formula  symmetry  system  method  nearest-neighbor distance of Cr in bulk, q = -1 [angstrom]  Löwdin partial charge of Cr in the bulk for the -1 charge state [e]  m_Hirshfeld(Cr) in the bulk, q = -1 [μB]
cubic gallium arsenide (GaAs)  F-43m  Cr_Ga at the As core of the 30° Shockley partial dislocation, Burgers vector 1/6⟨112⟩, line along ⟨110⟩, glide plane (111), core structure: glide set, with its core atoms paired along the line, one defect per 16.0 Å of line  r²SCAN  2.46  0.86  3.57